Q: What does G0W0 from r2SCAN give for MgCd₃Te₄ (P4̄3m, cubic) (start: r²SCAN, carriers: electrons)?
A: The G₀W₀ conduction-band effective mass in the light-mass direction is 0.14 m_0, the G0W0 electron effective mass along the heaviest direction is 0.14 m_0, the electron DOS effective mass (G0W0) is 0.13 m_0, the assured DOS mass md* for electrons from G₀W₀ is 0.13 m_0, the G0W0 Fermi surface complexity factor for electrons is 0.9 and the assured electron complexity factor (G0W0) is 0.9.

Q: What does G0W0 from r2SCAN give for BaTe₂ (I4/mcm, tetragonal) (start: r²SCAN, carriers: electrons)?
A: The G₀W₀ conduction-band effective mass in the light-mass direction is 0.36 m_0, the G0W0 electron effective mass along the heaviest direction is 1.84 m_0, the assured DOS mass md* for electrons from G₀W₀ is 1.82 m_0, the G0W0 Fermi surface complexity factor for electrons is 7.3 and the assured electron complexity factor (G0W0) is 7.3.